[optB88-vdW//rev-vdW-DF2] reaction ScCp3* → Sc(cyclo[CCHCHCHCH])Cp2* + H* on Al/Sc-terminated Al3Sc(111) precovered with 2.5 (Cp) per nm², 2.03 nm² cell (remark: the same calculation in rev-vdW-DF2 missed its lab check on clean surfaces' barriers; the surface itself rearranges; an adsorbed state may be short-lived; only an estimate, as no saddle converged): forward barrier E_a,fwd, referenced to the adsorbed reactant = 0.87 eV
[rev-vdW-DF2] adsorbed Y monomer on the clean (001) surface of beta-Mo2N: shortest interatomic distance to Mo at the top of the lowest hopping barrier = 2.70 Å, h_TS of the easiest hop (zero at the clean surface's outermost atom) = 1.89 Å, net atomic charge from Bader analysis at the saddle of the easiest hop = 1.01 e, unsigned Hirshfeld spin moment of the adatom in the transition state for the easiest hop = 0.00 μ_B
[HSE06] tetragonal ZrO2, Be substituting for Zr: PL FWHM (300 K, electron capture, initial charge +3) = 0.95 eV
[collision-limit rate theory on ωB97M-V//ωB97X-D3(BJ)] gas-phase ligand exchange ScCp2Cl + AlCl3 → ScCpCl2 + AlCpCl2 (remark: not checked against measurements; no saddle was found, and the real rate may be far lower; the pair may be trapped as a complex): log10 of an upper limit on the reaction probability per collision at 100 °C in the high-pressure limit = -5.6, log10 of an upper limit on the reaction probability per collision at 200 °C in the high-pressure limit = -4.1, log10 of an upper limit on the reaction probability per collision at 300 °C in the high-pressure limit = -3.1, log10 of an upper limit on the reaction probability per collision at 400 °C in the high-pressure limit = -2.4
[LAK on r2SCAN geometries] amorphous In-Zn oxide (In:Zn = 5:1), O atom (bonded to 3 In at 2.05 to 2.15 Å), defect-free, quenched sample 6 (remark: such values missed their lab check; a learned potential made the glass): C_Q(¹⁷O) = 3.90 MHz
[r2SCAN+rVV10 on rescaled rev-vdW-DF2 geometries] F in place of one Al atom 2.9 Å below the Al-terminated NiAl(100) surface, F relaxes off the site (remark: the same calculation in rev-vdW-DF2 missed its lab check on pure metals; the clean slab may be magnetic): formation energy of substitutional F on the Al site relative to HF(g) − 1/2 H2(g) and Al(s) = 2.94 eV
[LAK ΔSCF on r2SCAN geometries] TiN(001)/a-Ta2O5/TiN(001) (+5.2 O/nm²), Ta atom (bonded to 6 O at 1.87 to 2.18 Å; bonded to the added O; 3.2 Å into the amorphous Ta2O5 from the electrode's outer plane) at interstitial O (1.8 Å into the amorphous Ta2O5 from the electrode's outer plane) in a stack (remark: atoms' shifts narrowly missed their lab check; one small model of the interface; includes a wider rearrangement of the stack; a final state screened by an electron from the metal, up to 1 eV under the poorly screened one; the oxide's binding energies are probably too high): Ta 4f BE shift vs. TaF5(g) (solid from E_F, gas from E_vac) = -10.02 eV
[PBEsol] α-cristobalite SiO2(101) with a single-silanol density of 4.9 nm⁻², band of the rock of CH2 bonded to C and O (mixed with the O-C stretch of CH2 bonded to C and O; the 2nd highest in wavenumber of 3 such; one mode per cell) at the reacting site after the step O-HfCl3* + glycol → O-HfCl2(OCH2CH2OH)* + HCl (earlier: HfCl4 binds at O-H and loses Cl as HCl), 1.6 nm² cell (remark: not checked against measurements; another conformer than in r2SCAN+rVV10; the product may have lower forms): out-of-plane IR intensity per cell = 2.0 km/mol
[optB86b-vdW on r2SCAN geometries] TiSi (Pnma), Sn on Si's site (remark: not checked against measurements): defect formation energy of dissolved Sn, chemical potentials fixed by bulk Sn and bulk Si = 1.91 eV
[LAK on r2SCAN geometries] amorphous In-Zn-O with In:Zn = 1:3, In atom (bonded to 5 O; 3.45 Å from the defect) at an O vacancy (charge +2; the missing O was bonded to 1 In and 2 Zn; nearest metals Zn at 2.2 Å, In at 2.2 Å, Zn at 2.2 Å, Zn at 2.5 Å and Zn at 2.8 Å) (remark: such values missed their lab check, which had only other elements; a learned potential made the glass): indium-115 quadrupolar coupling C_Q = 281 MHz
[LAK on r2SCAN geometries] non-crystalline In–Ga–Zn oxide with [In]:[Ga]:[Zn] = 1:2:1, O atom (bonded to 1 In, 1 Ga and 1 Zn at 1.82 to 2.12 Å), defect-free, quenched sample 7 (remark: such values missed their lab check; a learned potential made the glass): C_Q(¹⁷O) = 4.31 MHz
[r2SCAN with semicore states] non-crystalline In–Ga–Zn oxide with [In]:[Ga]:[Zn] = 2:3:1, Ga atom (bonded to 5 O at 1.85 to 2.32 Å), defect-free, quenched sample 4 (remark: such values missed their lab check; a learned potential made the glass): ⁷¹Ga quadrupole coupling C_Q (eQV_zz/h) = 22.7 MHz
[ωB97M-V/SMD//B3LYP-D4] second transition state in the aqueous cleavage of the Si-Si bond of SiHF-Si on an edge of a ten-atom cage cut from silicon and capped with H, as on a (100) face (a cluster model of silicon) by NH2O⁻, 3 further explicit waters, etchant at 1 mol/L, associative path; at this point: Si-O forms and H transfer: Si–Si(leaving group) Wiberg bond index = 0.80, q_IAO(central Si) = 0.98 e, intrinsic atomic orbital (IAO) charge of the departing silicon = -0.06 e, Si-O Wiberg bond order (forming bond) = 0.31
[CCSD(T)//ωB97X-D3(BJ)] gas-phase CO⁺ formation via e⁻ + Mo(C6H6)(CO) → Mo(C6H6) + CO⁺ + 2e⁻ (remark: not checked against measurements; some of this molecule's thresholds have a large triples correction): thermochemical threshold at 0 K = 16.02 eV
[HSE06] hexagonal La2O3 (P-3m1), Ni on La's site, charge 0, spin 3/2, about C3v symmetry, nucleus: La with 7 O at 2.36 to 2.77 Å, 3.93 Å from the atom with the most spin, mean of 6 alike: integrated spin magnetization in the atom's Voronoi volume = 0.004 electrons, p-orbital spin population in the atom's PAW sphere = 0.002 electrons, N_d↑ − N_d↓ in the atom's PAW sphere = 0.001 electrons, N_f↑ − N_f↓ in the atom's PAW sphere = 0.001 electrons
[PBEsol on HSE06 geometries] cubic GaAs, pair made of a vacancy on the Ga sublattice and S substituting for As, charge -1, spin 1/2, about Cs symmetry, nucleus: As with 4 Ga at 2.45 to 2.47 Å, 4.16 Å from the atom with the most spin, mean of 2 alike (remark: the isotropic part lacks core polarization; in a test radical the isotropic part was over 25% off the all-electron value): Fermi contact hyperfine constant of ⁷⁵As = 8.97 MHz, ⁷⁵As anisotropic hyperfine constant b (A∥ = a + 2b) = 10.1 MHz
[PBEsol at r2SCAN's lattice] ZnTe (F-43m), Cl on Te's site, charge +1, C3v symmetry, atom: the defect's Cl, with 3 Zn as neighbours: highest single-atom vibrational wavenumber in a 64-site cell with one k-point and all other atoms frozen = 130 cm^-1
[r2SCAN] amorphous In-Zn-O with In:Zn = 2:1, O atom (of a hydroxyl; neighbours In at 2.22 Å (which has 6 O), In at 2.25 Å (6 O), In at 2.37 Å (6 O); H at 0.983 Å; 0.98 Å from the defect) at interstitial H (charge +1; as a hydroxyl; nearest metals In at 2.7 Å, In at 2.8 Å, Zn at 2.8 Å, In at 2.9 Å and In at 3.1 Å) (remark: not checked against measurements; a learned potential made the glass; without the cell's charged background, about 0.2 eV higher per unit of positive charge; with the core hole its sign may differ): initial-state O 1s binding energy relative to the average for oxygen in the defect-free film = 0.69 eV, change in the atom's initial-state O 1s binding energy on introducing the defect = 0.95 eV
[PBEsol ΔSCF on r2SCAN+rVV10 geometries] clean β-Si3N4(0001) surface, Xe atom (bonded to Si of the surface) of reacted XeF2 (split into Xe (on Si) and 2 × F (on Si)), coverage 0.67 per nm² (remark: its lab check passed, but had no case like this; the surface is metastable, as it has a lower form; other products may be lower; less sure, as electrons probably drifted into a level that the hole pulls down): Xe 3d5/2 core-level binding energy (CLBE, from the surface's pre-adsorption vacuum level, aligned to one measured peak) = 676.10 eV
[r2SCAN] amorphous Ga-Zn-O with Ga:Zn = 1:1, O atom (bonded to 2 Ga and 1 Zn; 3.58 Å from the defect) at an O vacancy (charge +2; the missing O was bonded to 2 Ga and 1 Zn; nearest metals Ga at 1.6 Å, Ga at 2.0 Å, Zn at 2.0 Å, Zn at 3.0 Å and Zn at 3.4 Å) (remark: such values missed their lab check; a learned potential made the glass; includes a lasting rearrangement of the glass): C_Q(¹⁷O) = 5.52 MHz, electric field gradient asymmetry parameter = 0.13
[r2SCAN + Kubo-Greenwood on PBEsol geometries] a-Rh50Ti50, melt-quenched, atoms at rest (remark: this method missed its lab check on glasses; a learned potential made the glass): residual electrical resistivity = 193 micro-ohm cm
[transition-state theory on r2SCAN+rVV10] a single W adatom on two layers of pseudomorphic Cu on Rh(111) (remark: not checked against measurements; the adatom is metastable, as it's lower once it enters or rearranges the surface; it's partly embedded in the top layer; the program warned about an electronic state; functionals disagree on its spin; the slab's magnetism may be an artefact; the added element's arrangement is assumed; the prefactor is assumed, and may be tenfold off): k_ex per path, adatom ↔ surface atom (T = 25 °C) = 4.5e+08 s⁻¹, k_ex per path, adatom ↔ surface atom (T = 100 °C) = 3.8e+09 s⁻¹, k_ex per path, adatom ↔ surface atom (T = 250 °C) = 4.8e+10 s⁻¹, k_ex per path, adatom ↔ surface atom (T = 400 °C) = 2.1e+11 s⁻¹
[HSE06 ΔSCF on r2SCAN geometries] CuAu-I ordered InGaAs2 (P-4m2, tetragonal), Cd substituting for Ga, In and Ga in alternate (001) planes (the real alloy is mostly random), charge -1, atom: As with 1 Ga at 2.42 Å, 2 In at 2.59 Å and 1 Cd at 2.62 Å, 2.6 Å from the defect (remark: such values missed their lab check; one k-point can split like atoms by about 0.3 eV): ΔE_B(As 3d) relative to the perfect crystal = -0.55 eV
[rev-vdW-DF2] (CH3)2NNH2* → CH3N(CH2)NH2* + H* on Ir(111) precovered with 7.8 NH/nm², 1.03 nm² cell (remark: this method missed its lab check on clean surfaces' barriers; the layer has a lower arrangement that the search missed): forward barrier E_a,fwd, referenced to the adsorbed reactant = 1.43 eV, energy of the activated complex relative to the reactant in the gas phase = 0.66 eV
[RPBE//r2SCAN+rVV10] amorphous Ta2O5 with 4.7 OH per nm², etch step *Ta + *OH + HBr(g) → *Ta-Br + H2O(g) (HBr turning OH into H2O), at a site with one Ta that starts bonded to O at 1.86, O at 1.90, O at 1.93, O at 1.97, O at 2.16 and O at 2.17 Å, 1.27 nm² cell (remark: not checked against measurements; one patch of a glass that a learned potential made; the surface is metastable, as it has a lower form): E_ads = E(surface + reactant) − E(surface) − E(reactant) = 0.07 eV, E_rxn (non-interacting products minus non-interacting reactants) = -0.31 eV, energy of reaction for the most favourable site examined, with reactants and products at infinite separation = -0.42 eV, reaction energy before product desorption (relative to isolated reactants) = -0.14 eV
[ωB97M-V//ωB97X-D3(BJ)] gas-phase dissociative ionization e⁻ + Co(CO)2(NO)(PMe3) → Co(CO)2(PMe3)⁺ + NO + 2 e⁻ (remark: not checked against measurements; far from the other functionals; spin-contaminated): thermochemical threshold at 0 K = 7.53 eV
[r2SCAN] 4H-SiC (P6_3mc, hexagonal), pair made of O substituting for C and N substituting for C, on the hexagonal site of C and the hexagonal site of C, net spin 0 μB at charge +3 and 1 μB at charge +2 (remark: the pair isn't bound at some charges; such energies were too low in their lab check): photon energy of vertical emission on electron capture at charge +3, if radiative = 0.92 eV, E_abs for electron photoemission to the conduction band from q = +2 (vertical) = 2.48 eV, photon energy of vertical emission on hole capture at charge +2, if radiative = 0.13 eV, E_abs for hole photoemission to the valence band from q = +3 (vertical) = 1.69 eV
[RPBE on r2SCAN geometries] orthorhombic ZrSi2 (Cmcm, orthorhombic), interstitial In diffusion, axes c < a < b (remark: not checked against measurements): migration barrier within the (010) plane = 1.65 eV, migration energy for three-dimensional diffusion = 2.10 eV, solution energy at the highest saddle point, relative to bulk In = 5.55 eV
[harmonic transition-state theory on RPBE//rev-vdW-DF2] the reaction Mo(N(CH3)2)4* → Mo(CH3NCH2)(N(CH3)2)3* + H* on Mo(110) precovered with 9.1 CO per nm², 1.75 nm² cell (remark: may be too fast, as any rise to the separated fragments isn't counted): log10 of the forward rate constant in s⁻¹ at 200 °C = 8.7, log10 of the forward rate constant in s⁻¹ at 300 °C = 9.5, log10 of the forward rate constant in s⁻¹ at 400 °C = 10.1
[r2SCAN] cubic Mo3Si (Pm-3n, cubic), unsupported nanowire of diameter 0.78 nm with its axis along [100], made, 16 atoms per repeat, as Mo12Si4, 300 K, current along the wire (remark: not checked against measurements; magnetic here, unlike the bulk, perhaps spuriously): G_ball = 4.77 G₀, specific ballistic conductance G_b/A = 0.773 ×10¹⁵ S/m², ballistic G/A as a fraction of the bulk value = 0.936, σ/σ_bulk in the constant relaxation time approximation with τ = τ_bulk = 0.649, relative contribution of the majority spin channel to the total ballistic conductance = 44 %
[r2SCAN+rVV10] clean InP(110) surface after uptake of 16.3 O atoms/nm², 1.47 nm² cell (remark: a rebuilt layer, which a real surface needn't reach; this method missed its lab check on level shifts): HOMO level of the slab's upper half relative to vacuum = -7.01 eV, LUMO energy of the top half of the slab with respect to the vacuum level = -5.27 eV
[r2SCAN] 2H-MoS2, pair made of Ta substituting for Mo and Cl substituting for S, 2H polytype, at the measured lattice, charge 0, atom: Ta with 5 S at 2.42 to 2.43 Å and 1 Cl at 2.50 Å, part of the defect: QTAIM atomic charge of Ta in the ground state = 1.74 e